Crystal	Symmetry	Case	Functional	Remark	Result
pre-perovskite PbTiO3	I4/m	-0.75% biaxial strain in the (110) plane	PBE0	-	calculated smallest direct gap 4.442 eV
Pb3SSe2	Immm	-	PBE	-	unit cell dimension a 4.344 Å; b-axis lattice constant 6.156 Å; c lattice constant 13.04 Å; density ρ 7.728 g/cm³; mean nearest-neighbour distance 3.047 Å
Fe3Co2Mn	#164	-	revPBE	-	density of electronic states g(E) within roughly 0.2 eV on either side of the Fermi level 0.862 states/eV per atom; spin polarization near the Fermi level 41.04 %; maximum site-projected spin moment 2.604 Bohr magnetons
Fe7Ge4	#187	+1% (11-20) biaxial strain	r2SCAN	-	calculated band gap E_g 0.00 eV
In3Ga4AlSb8	#6	-	r2SCAN+rVV10	doubtful: the gap is so narrow that the bands may be inverted	conduction-band effective mass 0.03 m_e
LaMnAsBi	#139	-	PBEsol	-	atomic volume 23.3 Å³/atom
gamma-copper(I) bromide	#216	ε_[111] = +2%, uniaxial	PBEsol	-	lowest optical phonon frequency at Γ (imaginary shown as negative) 142.2 cm^-1
Na3BrI2	#164	-	WC	-	atomic volume 30.9 Å³/atom